substrate-free HfO₂ film with a thickness of 4 cation layers, cut parallel to the (101) plane of the polar Pca21 crystal, polar axis c, with 3 H2O taken up on each face and 1 × (H⁺ taken off on the positive face and H⁺ added on the negative face) per 36 Å² cell by LDA on r2SCAN+rVV10 geometries (remark: not checked against measurements) → surface energy γ (mean of both faces, relative to the crystal and free H2O at 0 K) -0.46 J/m^2, energy with respect to the bulk monoclinic (P21/c) phase and isolated H₂O at 0 K -210.1 meV per cation, polymorph energy of the bulk from which the slab was cut, measured from the monoclinic (P21/c) bulk 48.6 meV per cation, reaction energy per cell of the bare film taking up H₂O (negative when exothermic) -11.243 eV